Relaxed structures from a DFT study of the etch step *RhF3 + *F → RhF4(g) (the Rh is an adatom, and takes F from the terrace) on Rh(111) with 1.0 F per nm² on its terrace

They can include metastable forms and reference structures, such as a clean host or a free molecule. Learned potentials proposed many of the starting structures, and made any amorphous part.

A slab (4 F and 65 Rh atoms), relaxed in r2SCAN+rVV10 with the first 32 atoms held:
69
Lattice="10.7142 0 0 -5.3571 9.2788 0 0 0 22.5" pbc="T T F"
Rh 0 1.546 6
Rh 2.679 1.546 6
Rh 5.357 1.546 6
Rh 8.036 1.546 6
Rh -1.339 3.866 6
Rh 1.339 3.866 6
Rh 4.018 3.866 6
Rh 6.696 3.866 6
Rh -2.679 6.186 6
Rh 0 6.186 6
Rh 2.679 6.186 6
Rh 5.357 6.186 6
Rh -4.018 8.506 6
Rh -1.339 8.506 6
Rh 1.339 8.506 6
Rh 4.018 8.506 6
Rh 1.339 0.773 8.187
Rh 4.018 0.773 8.187
Rh 6.696 0.773 8.187
Rh 9.375 0.773 8.187
Rh 0 3.093 8.187
Rh 2.679 3.093 8.187
Rh 5.357 3.093 8.187
Rh 8.036 3.093 8.187
Rh -1.339 5.413 8.187
Rh 1.339 5.413 8.187
Rh 4.018 5.413 8.187
Rh 6.696 5.413 8.187
Rh -2.679 7.732 8.187
Rh 0 7.732 8.187
Rh 2.679 7.732 8.187
Rh 5.357 7.732 8.187
Rh -1.339 2.32 10.327
Rh 1.339 2.321 10.326
Rh 4.024 2.32 10.33
Rh 6.695 2.327 10.343
Rh 0.002 4.64 10.328
Rh 2.689 4.639 10.349
Rh 5.361 4.642 10.33
Rh 8.023 4.633 10.348
Rh -1.343 6.954 10.324
Rh 6.695 6.952 10.335
Rh -5.357 9.277 10.315
Rh 0.002 9.277 10.324
Rh 1.359 6.946 10.357
Rh 4.025 6.954 10.354
Rh -2.701 9.264 10.368
Rh 2.699 9.264 10.366
Rh 5.351 1.529 12.481
Rh 8.027 1.547 12.48
Rh -0.001 1.587 12.473
Rh 2.688 1.551 12.486
Rh 3.966 3.832 12.534
Rh 6.725 3.843 12.529
Rh -1.333 3.876 12.482
Rh 1.319 3.863 12.483
Rh -2.659 6.187 12.484
Rh -0.017 6.196 12.484
Rh 2.64 6.197 12.536
Rh 5.357 6.189 12.513
Rh -4.023 8.524 12.525
Rh -1.344 8.503 12.485
Rh 1.323 8.514 12.487
Rh 4.019 8.553 12.519
F 5.356 8.486 14.175
F 6.465 3.959 14.58
Rh 4.738 4.974 14.555
F 3.01 6.008 14.558
F 4.669 4.951 16.421

A slab (4 F and 65 Rh atoms, net moment 1.1 μB), relaxed in r2SCAN+rVV10 with the first 32 atoms held:
69
Lattice="10.7142 0 0 -5.3571 9.2788 0 0 0 22.5" pbc="T T F"
Rh 0 1.546 6
Rh 2.679 1.546 6
Rh 5.357 1.546 6
Rh 8.036 1.546 6
Rh -1.339 3.866 6
Rh 1.339 3.866 6
Rh 4.018 3.866 6
Rh 6.696 3.866 6
Rh -2.679 6.186 6
Rh 0 6.186 6
Rh 2.679 6.186 6
Rh 5.357 6.186 6
Rh -4.018 8.506 6
Rh -1.339 8.506 6
Rh 1.339 8.506 6
Rh 4.018 8.506 6
Rh 1.339 0.773 8.187
Rh 4.018 0.773 8.187
Rh 6.696 0.773 8.187
Rh 9.375 0.773 8.187
Rh 0 3.093 8.187
Rh 2.679 3.093 8.187
Rh 5.357 3.093 8.187
Rh 8.036 3.093 8.187
Rh -1.339 5.413 8.187
Rh 1.339 5.413 8.187
Rh 4.018 5.413 8.187
Rh 6.696 5.413 8.187
Rh -2.679 7.732 8.187
Rh 0 7.732 8.187
Rh 2.679 7.732 8.187
Rh 5.357 7.732 8.187
Rh 0 -0.001 10.319
Rh -1.339 2.32 10.334
Rh 1.339 2.321 10.334
Rh 4.023 2.319 10.334
Rh 6.696 2.327 10.349
Rh 0.001 4.639 10.336
Rh 5.361 4.642 10.334
Rh -1.344 6.954 10.333
Rh 6.696 6.953 10.339
Rh 0.001 9.277 10.333
Rh 2.686 4.639 10.353
Rh 8.024 4.633 10.354
Rh 1.358 6.946 10.362
Rh 4.024 6.954 10.357
Rh -2.701 9.265 10.373
Rh 2.699 9.264 10.372
Rh 5.351 1.529 12.488
Rh 8.026 1.547 12.487
Rh -0.001 1.583 12.481
Rh 2.69 1.552 12.493
Rh 3.97 3.832 12.535
Rh 6.723 3.843 12.537
Rh -1.335 3.875 12.491
Rh 1.321 3.863 12.491
Rh -2.66 6.188 12.491
Rh -0.016 6.195 12.493
Rh 2.642 6.196 12.541
Rh 5.357 6.187 12.514
Rh -4.023 8.524 12.529
Rh -1.344 8.504 12.494
Rh 1.324 8.512 12.494
Rh 4.021 8.551 12.522
F 5.358 8.479 14.18
F 6.464 3.96 14.593
Rh 4.738 4.973 14.561
F 3.009 6.004 14.567
F 4.668 4.956 16.428

A slab (4 F and 65 Rh atoms), relaxed in r2SCAN+rVV10 with the first 32 atoms held:
69
Lattice="10.7142 0 0 -5.3571 9.2788 0 0 0 22.5" pbc="T T F"
Rh 0 1.546 6
Rh 2.679 1.546 6
Rh 5.357 1.546 6
Rh 8.036 1.546 6
Rh -1.339 3.866 6
Rh 1.339 3.866 6
Rh 4.018 3.866 6
Rh 6.696 3.866 6
Rh -2.679 6.186 6
Rh 0 6.186 6
Rh 2.679 6.186 6
Rh 5.357 6.186 6
Rh -4.018 8.506 6
Rh -1.339 8.506 6
Rh 1.339 8.506 6
Rh 4.018 8.506 6
Rh 1.339 0.773 8.187
Rh 4.018 0.773 8.187
Rh 6.696 0.773 8.187
Rh 9.375 0.773 8.187
Rh 0 3.093 8.187
Rh 2.679 3.093 8.187
Rh 5.357 3.093 8.187
Rh 8.036 3.093 8.187
Rh -1.339 5.413 8.187
Rh 1.339 5.413 8.187
Rh 4.018 5.413 8.187
Rh 6.696 5.413 8.187
Rh -2.679 7.732 8.187
Rh 0 7.732 8.187
Rh 2.679 7.732 8.187
Rh 5.357 7.732 8.187
Rh 0 0 10.312
Rh -1.337 2.321 10.327
Rh 1.337 2.335 10.348
Rh 4.009 2.32 10.328
Rh 6.694 2.315 10.319
Rh -2.681 4.641 10.325
Rh 0.012 4.635 10.347
Rh 2.675 4.64 10.334
Rh 5.347 4.641 10.341
Rh 1.344 6.948 10.338
Rh -1.338 6.955 10.323
Rh 0.001 9.273 10.329
Rh 4.012 6.956 10.36
Rh 6.677 6.954 10.363
Rh -2.698 9.269 10.357
Rh 2.695 9.265 10.361
Rh 2.697 1.542 12.479
Rh 5.359 1.538 12.482
Rh -0.01 1.577 12.471
Rh 8.019 1.559 12.482
Rh 4.076 3.82 12.527
Rh -1.354 3.876 12.481
Rh 1.312 3.859 12.533
Rh 6.72 3.85 12.477
Rh -2.653 6.185 12.484
Rh -0.01 6.2 12.485
Rh 2.674 6.245 12.544
Rh 5.386 6.158 12.515
Rh -4.012 8.534 12.525
Rh -1.338 8.504 12.483
Rh 1.336 8.506 12.491
Rh 4.026 8.555 12.525
F 5.376 8.711 14.159
Rh 3.265 4.953 14.54
F 5.03 5.918 14.534
F 1.517 3.979 14.592
F 3.355 4.964 16.404

A slab (4 F and 65 Rh atoms), relaxed in r2SCAN+rVV10 with the first 32 atoms held:
69
Lattice="10.7142 0 0 -5.3571 9.2788 0 0 0 22.5" pbc="T T F"
Rh 0 1.546 6
Rh 2.679 1.546 6
Rh 5.357 1.546 6
Rh 8.036 1.546 6
Rh -1.339 3.866 6
Rh 1.339 3.866 6
Rh 4.018 3.866 6
Rh 6.696 3.866 6
Rh -2.679 6.186 6
Rh 0 6.186 6
Rh 2.679 6.186 6
Rh 5.357 6.186 6
Rh -4.018 8.506 6
Rh -1.339 8.506 6
Rh 1.339 8.506 6
Rh 4.018 8.506 6
Rh 1.339 0.773 8.187
Rh 4.018 0.773 8.187
Rh 6.696 0.773 8.187
Rh 9.375 0.773 8.187
Rh 0 3.093 8.187
Rh 2.679 3.093 8.187
Rh 5.357 3.093 8.187
Rh 8.036 3.093 8.187
Rh -1.339 5.413 8.187
Rh 1.339 5.413 8.187
Rh 4.018 5.413 8.187
Rh 6.696 5.413 8.187
Rh -2.679 7.732 8.187
Rh 0 7.732 8.187
Rh 2.679 7.732 8.187
Rh 5.357 7.732 8.187
Rh 1.342 2.323 10.327
Rh 6.697 2.321 10.321
Rh -2.678 4.64 10.323
Rh 0.007 4.643 10.347
Rh 2.679 4.642 10.322
Rh 5.346 4.631 10.345
Rh 4.01 6.954 10.342
Rh -2.674 9.278 10.314
Rh 2.677 9.276 10.315
Rh -1.318 2.31 10.36
Rh 3.997 2.314 10.378
Rh -1.32 6.949 10.353
Rh -4.023 6.983 10.359
Rh 1.345 6.956 10.353
Rh 0.023 9.263 10.366
Rh 5.334 9.264 10.357
Rh 2.698 1.548 12.491
Rh 5.362 1.55 12.482
Rh -0.023 1.571 12.496
Rh 8.023 1.588 12.474
Rh 4.053 3.849 12.54
Rh -1.364 3.871 12.485
Rh 1.317 3.864 12.509
Rh 6.704 3.874 12.479
Rh -2.693 6.182 12.484
Rh -0.046 6.197 12.538
Rh 2.687 6.16 12.491
Rh 5.373 6.178 12.482
Rh -4.02 8.472 12.5
Rh -1.33 8.5 12.481
Rh 3.987 8.51 12.515
Rh 1.34 8.551 12.527
F 1.349 0.764 14.068
F 2.681 8.472 14.194
F 3.738 4.023 14.612
Rh 2.015 5.028 14.574
F 0.3 6.042 14.604

A slab (4 F and 65 Rh atoms, net moment 2.2 μB), relaxed in r2SCAN+rVV10 with the first 32 atoms held:
69
Lattice="10.7142 0 0 -5.3571 9.2788 0 0 0 22.5" pbc="T T F"
Rh 0 1.546 6
Rh 2.679 1.546 6
Rh 5.357 1.546 6
Rh 8.036 1.546 6
Rh -1.339 3.866 6
Rh 1.339 3.866 6
Rh 4.018 3.866 6
Rh 6.696 3.866 6
Rh -2.679 6.186 6
Rh 0 6.186 6
Rh 2.679 6.186 6
Rh 5.357 6.186 6
Rh -4.018 8.506 6
Rh -1.339 8.506 6
Rh 1.339 8.506 6
Rh 4.018 8.506 6
Rh 1.339 0.773 8.187
Rh 4.018 0.773 8.187
Rh 6.696 0.773 8.187
Rh 9.375 0.773 8.187
Rh 0 3.093 8.187
Rh 2.679 3.093 8.187
Rh 5.357 3.093 8.187
Rh 8.036 3.093 8.187
Rh -1.339 5.413 8.187
Rh 1.339 5.413 8.187
Rh 4.018 5.413 8.187
Rh 6.696 5.413 8.187
Rh -2.679 7.732 8.187
Rh 0 7.732 8.187
Rh 2.679 7.732 8.187
Rh 5.357 7.732 8.187
Rh 1.341 2.324 10.331
Rh 6.696 2.321 10.328
Rh -2.678 4.64 10.329
Rh 2.679 4.642 10.327
Rh 5.346 4.632 10.349
Rh 4.01 6.953 10.346
Rh -2.675 9.277 10.32
Rh 2.676 9.277 10.32
Rh -1.319 2.311 10.365
Rh 3.997 2.314 10.383
Rh 0.005 4.643 10.351
Rh -1.322 6.949 10.358
Rh -4.024 6.981 10.366
Rh 1.344 6.955 10.356
Rh 0.022 9.263 10.371
Rh 5.332 9.264 10.363
Rh 2.697 1.547 12.494
Rh 5.361 1.55 12.489
Rh -0.022 1.57 12.5
Rh 8.023 1.587 12.479
Rh 4.051 3.848 12.544
Rh -1.363 3.871 12.492
Rh 1.316 3.862 12.512
Rh 6.703 3.873 12.486
Rh -2.693 6.182 12.491
Rh -0.044 6.198 12.542
Rh 2.686 6.159 12.493
Rh 5.371 6.179 12.489
Rh -4.02 8.473 12.505
Rh -1.331 8.501 12.486
Rh 1.341 8.549 12.53
Rh 3.988 8.51 12.518
F 1.357 0.764 14.074
F 2.684 8.46 14.198
F 3.737 4.026 14.617
Rh 2.013 5.028 14.577
F 0.297 6.04 14.61

A slab (4 F and 65 Rh atoms, net moment 1.1 μB), relaxed in r2SCAN+rVV10 with the first 32 atoms held:
69
Lattice="10.7142 0 0 -5.3571 9.2788 0 0 0 22.5" pbc="T T F"
Rh 0 1.546 6
Rh 2.679 1.546 6
Rh 5.357 1.546 6
Rh 8.036 1.546 6
Rh -1.339 3.866 6
Rh 1.339 3.866 6
Rh 4.018 3.866 6
Rh 6.696 3.866 6
Rh -2.679 6.186 6
Rh 0 6.186 6
Rh 2.679 6.186 6
Rh 5.357 6.186 6
Rh -4.018 8.506 6
Rh -1.339 8.506 6
Rh 1.339 8.506 6
Rh 4.018 8.506 6
Rh 1.339 0.773 8.187
Rh 4.018 0.773 8.187
Rh 6.696 0.773 8.187
Rh 9.375 0.773 8.187
Rh 0 3.093 8.187
Rh 2.679 3.093 8.187
Rh 5.357 3.093 8.187
Rh 8.036 3.093 8.187
Rh -1.339 5.413 8.187
Rh 1.339 5.413 8.187
Rh 4.018 5.413 8.187
Rh 6.696 5.413 8.187
Rh -2.679 7.732 8.187
Rh 0 7.732 8.187
Rh 2.679 7.732 8.187
Rh 5.357 7.732 8.187
Rh -0.001 0 10.318
Rh -1.337 2.32 10.335
Rh 4.01 2.319 10.332
Rh 6.695 2.316 10.327
Rh -2.679 4.64 10.335
Rh 2.674 4.639 10.338
Rh 5.349 4.641 10.346
Rh 1.343 6.949 10.342
Rh -1.337 6.955 10.333
Rh 0.002 9.274 10.338
Rh 1.337 2.333 10.354
Rh 0.011 4.635 10.354
Rh 4.013 6.956 10.364
Rh 6.679 6.954 10.368
Rh -2.696 9.269 10.363
Rh 2.694 9.265 10.366
Rh 2.698 1.542 12.485
Rh 5.358 1.54 12.492
Rh -0.008 1.574 12.479
Rh 8.019 1.558 12.49
Rh 4.069 3.824 12.529
Rh -1.351 3.876 12.49
Rh 1.315 3.86 12.54
Rh 6.717 3.85 12.485
Rh -2.655 6.185 12.493
Rh -0.01 6.2 12.492
Rh 2.675 6.239 12.547
Rh 5.384 6.159 12.518
Rh -4.013 8.532 12.529
Rh -1.336 8.505 12.493
Rh 1.337 8.505 12.499
Rh 4.027 8.551 12.527
F 5.375 8.71 14.166
F 5.04 5.92 14.543
F 1.531 3.981 14.601
Rh 3.276 4.959 14.551
F 3.358 4.986 16.416

A molecule (4 F and 1 Rh atoms, net moment 1 μB), relaxed in r2SCAN+rVV10:
5
pbc="F F F"
Rh 0 0 0
F -0.387 -1.781 0.177
F -1.708 0.316 -0.562
F 1.706 -0.314 0.569
F 0.39 1.78 -0.185

A slab (4 F and 65 Rh atoms, net moment 1.6 μB), relaxed in r2SCAN+rVV10 with the first 32 atoms held:
69
Lattice="10.7142 0 0 -5.3571 9.2788 0 0 0 22.5" pbc="T T F"
Rh 0 1.546 6
Rh 2.679 1.546 6
Rh 5.357 1.546 6
Rh 8.036 1.546 6
Rh -1.339 3.866 6
Rh 1.339 3.866 6
Rh 4.018 3.866 6
Rh 6.696 3.866 6
Rh -2.679 6.186 6
Rh 0 6.186 6
Rh 2.679 6.186 6
Rh 5.357 6.186 6
Rh -4.018 8.506 6
Rh -1.339 8.506 6
Rh 1.339 8.506 6
Rh 4.018 8.506 6
Rh 1.339 0.773 8.187
Rh 4.018 0.773 8.187
Rh 6.696 0.773 8.187
Rh 9.375 0.773 8.187
Rh 0 3.093 8.187
Rh 2.679 3.093 8.187
Rh 5.357 3.093 8.187
Rh 8.036 3.093 8.187
Rh -1.339 5.413 8.187
Rh 1.339 5.413 8.187
Rh 4.018 5.413 8.187
Rh 6.696 5.413 8.187
Rh -2.679 7.732 8.187
Rh 0 7.732 8.187
Rh 2.679 7.732 8.187
Rh 5.357 7.732 8.187
Rh 0.003 0.003 10.333
Rh 5.355 0.005 10.342
Rh 8.033 0.001 10.337
Rh 1.338 2.312 10.314
Rh 6.69 2.319 10.342
Rh 9.374 2.319 10.344
Rh -0.009 4.644 10.325
Rh 2.685 4.644 10.314
Rh -4.002 6.95 10.332
Rh 1.339 6.96 10.344
Rh 4.017 6.955 10.333
Rh 2.688 0.012 10.363
Rh 4.008 2.325 10.391
Rh -2.657 4.622 10.382
Rh 5.351 4.625 10.363
Rh -1.314 6.949 10.382
Rh 1.34 3.865 12.344
Rh -0.017 1.511 12.477
Rh 5.359 1.545 12.507
Rh 8.021 1.535 12.493
Rh 6.693 3.867 12.505
Rh -2.684 6.189 12.504
Rh 2.701 6.218 12.477
Rh 5.372 6.198 12.488
Rh -4.02 8.487 12.488
Rh -1.342 8.508 12.505
Rh 1.342 8.524 12.493
Rh 4.023 8.503 12.489
Rh 2.652 1.539 12.568
Rh -1.346 3.849 12.567
Rh 4.011 3.893 12.568
Rh 0.011 6.2 12.566
F 1.968 1.95 14.598
F -0.608 3.424 14.58
F 3.313 4.282 14.598
F 0.746 5.773 14.58
Rh 1.35 3.86 14.694

A slab (4 F and 65 Rh atoms, net moment 1.6 μB), relaxed in r2SCAN+rVV10 with the first 32 atoms held:
69
Lattice="10.7142 0 0 -5.3571 9.2788 0 0 0 22.5" pbc="T T F"
Rh 0 1.546 6
Rh 2.679 1.546 6
Rh 5.357 1.546 6
Rh 8.036 1.546 6
Rh -1.339 3.866 6
Rh 1.339 3.866 6
Rh 4.018 3.866 6
Rh 6.696 3.866 6
Rh -2.679 6.186 6
Rh 0 6.186 6
Rh 2.679 6.186 6
Rh 5.357 6.186 6
Rh -4.018 8.506 6
Rh -1.339 8.506 6
Rh 1.339 8.506 6
Rh 4.018 8.506 6
Rh 1.339 0.773 8.187
Rh 4.018 0.773 8.187
Rh 6.696 0.773 8.187
Rh 9.375 0.773 8.187
Rh 0 3.093 8.187
Rh 2.679 3.093 8.187
Rh 5.357 3.093 8.187
Rh 8.036 3.093 8.187
Rh -1.339 5.413 8.187
Rh 1.339 5.413 8.187
Rh 4.018 5.413 8.187
Rh 6.696 5.413 8.187
Rh -2.679 7.732 8.187
Rh 0 7.732 8.187
Rh 2.679 7.732 8.187
Rh 5.357 7.732 8.187
Rh 1.339 2.31 10.325
Rh 4.018 2.319 10.343
Rh 6.697 2.317 10.337
Rh 9.373 2.319 10.345
Rh -2.675 4.641 10.333
Rh -0.008 4.642 10.314
Rh 2.686 4.642 10.313
Rh 5.354 4.64 10.333
Rh -4.019 6.977 10.331
Rh 0.003 9.274 10.342
Rh 2.675 9.274 10.342
Rh -0.004 0.027 10.382
Rh 2.683 0.028 10.383
Rh 1.339 6.948 10.391
Rh -1.325 6.961 10.361
Rh 4.003 6.961 10.364
Rh 1.34 3.868 12.345
Rh 5.373 1.542 12.493
Rh 8.018 1.54 12.493
Rh -1.378 3.869 12.478
Rh 4.059 3.871 12.478
Rh 6.697 3.871 12.49
Rh -2.696 6.194 12.488
Rh 5.375 6.192 12.488
Rh -4.017 8.499 12.504
Rh -1.337 8.501 12.505
Rh 1.339 8.508 12.507
Rh 4.017 8.502 12.505
Rh 2.697 1.549 12.567
Rh -0.017 1.551 12.564
Rh -0.02 6.165 12.569
Rh 2.7 6.167 12.568
F 0.001 2.386 14.58
F 2.715 2.42 14.581
F -0.024 5.354 14.597
F 2.669 5.387 14.599
Rh 1.341 3.882 14.693

A slab (4 F and 65 Rh atoms, net moment 0.7 μB), relaxed in r2SCAN+rVV10 with the first 32 atoms held:
69
Lattice="10.7142 0 0 -5.3571 9.2788 0 0 0 22.5" pbc="T T F"
Rh 0 1.546 6
Rh 2.679 1.546 6
Rh 5.357 1.546 6
Rh 8.036 1.546 6
Rh -1.339 3.866 6
Rh 1.339 3.866 6
Rh 4.018 3.866 6
Rh 6.696 3.866 6
Rh -2.679 6.186 6
Rh 0 6.186 6
Rh 2.679 6.186 6
Rh 5.357 6.186 6
Rh -4.018 8.506 6
Rh -1.339 8.506 6
Rh 1.339 8.506 6
Rh 4.018 8.506 6
Rh 1.339 0.773 8.187
Rh 4.018 0.773 8.187
Rh 6.696 0.773 8.187
Rh 9.375 0.773 8.187
Rh 0 3.093 8.187
Rh 2.679 3.093 8.187
Rh 5.357 3.093 8.187
Rh 8.036 3.093 8.187
Rh -1.339 5.413 8.187
Rh 1.339 5.413 8.187
Rh 4.018 5.413 8.187
Rh 6.696 5.413 8.187
Rh -2.679 7.732 8.187
Rh 0 7.732 8.187
Rh 2.679 7.732 8.187
Rh 5.357 7.732 8.187
Rh 2.684 0.005 10.327
Rh 5.358 0.003 10.336
Rh 8.031 0.001 10.333
Rh 10.712 0.001 10.329
Rh 1.338 2.333 10.337
Rh 6.691 2.322 10.334
Rh 9.371 2.322 10.333
Rh 8.034 4.637 10.336
Rh 4.005 6.953 10.337
Rh 6.694 6.952 10.327
Rh 4.014 2.339 10.359
Rh -0.003 4.645 10.355
Rh 5.338 4.633 10.36
Rh 2.652 4.655 10.399
Rh -1.326 6.951 10.356
Rh 1.332 6.958 10.355
Rh -0.01 1.519 12.481
Rh 2.686 1.508 12.482
Rh 5.363 1.541 12.495
Rh 8.031 1.549 12.494
Rh 1.325 3.803 12.517
Rh -1.371 3.853 12.49
Rh 6.705 3.864 12.494
Rh -2.684 6.189 12.49
Rh 2.726 6.23 12.517
Rh 5.394 6.199 12.483
Rh -4.011 8.501 12.484
Rh -1.345 8.509 12.49
Rh 1.334 8.539 12.49
Rh 4.036 8.528 12.48
Rh 4.045 3.85 12.569
Rh -0.027 6.202 12.553
F 0.992 3.333 14.639
F 3.711 4.041 14.643
F 0.246 6.045 14.639
F 2.971 6.751 14.638
Rh 1.977 5.044 14.71
